DFT results

## Sc8CN3S3 (R-3m)
DFT (r2SCAN) results
interband ε2 (0.5 eV): 38
interband ε2 (0.75 eV): 15
interband ε2 (1 eV): 9.0
interband ε2 (1.25 eV): 4.5
interband ε2 (1.5 eV): 4.5
interband ε2 (2 eV): 4.4

## francium rhenium oxide (Fr5ReO6) (C2/m)
DFT (r2SCAN) results
nearest neighbours (Re–O): 1.90 Å
nearest neighbours (Fr–O): 2.90 Å

## silver lead cadmium chloride (Ag2PbCdCl6) (R-3)
DFT (r2SCAN) results
r2SCAN gap without the coupling: 3.21 eV

## cadmium zinc oxide (CdZn2O3) (Cc)
DFT (r2SCAN) results
mean Bader charge (Cd): 1.20 e
mean Bader charge (Zn): 1.27 e
mean Bader charge (O): -1.25 e

## Cu13CrGe3S16 (P-43n)
DFT (r2SCAN) results
electrons per atom (filled shells, Ge 4p): 2.2
electrons per atom (filled shells, S 3p): 4.8
band centre from the Fermi level (filled shells, S 3p): -4.17 eV

## potassium aluminum bromide (KAlBr6) (P1)
r²SCAN+rVV10 results
quadrupole coupling size (Al): 3.30 MHz
highest NQR line (Al): 0.923 MHz

## copper titanium sulfide (CuTiS2) (R3m)
DFT (r2SCAN) results
site moments (Ti): 0.57 μB

## MgAl2Te4 (P-42m)
r²SCAN+rVV10 results
field gradient Vzz (Mg): -0.35 ×10²¹ V/m²
field gradient's asymmetry (Mg): 0.00
quadrupole coupling size (Mg): 1.70 MHz
highest NQR line (Mg): 0.511 MHz
field gradient Vzz (Al): -0.25 ×10²¹ V/m²
field gradient's asymmetry (Al): 0.37

## CaNiPN (P4/nmm)
DFT (r2SCAN) results
shear modulus: 72.7 GPa
Young's modulus: 184 GPa
Poisson ratio: 0.27
density: 4.44 g/cm³
hydrostatic bulk modulus: 130 GPa
universal anisotropy index: 0.18

## BaMg(SeO4)2 (R-3)
DFT (r2SCAN) results
energy above hull: 18 meV/atom
cohesive energy: 4.33 eV/atom
density: 4.49 g/cm³

## YbAu2In (Fm-3m)
DFT (r2SCAN) results
energy of formation: -0.7 eV/atom

## SrCo4In2Ge4 (I-42m)
DFT (r2SCAN) results
electron density of states mass: 8.8 m_e
effective density of conduction states at 300 K: 6.6e+20 per cm³
distance to the next conduction band: 0.00 eV
hole mass: 1.0 m_e
hole density of states mass: 2.7 m_e
effective density of valence states at 300 K: 1.1e+20 per cm³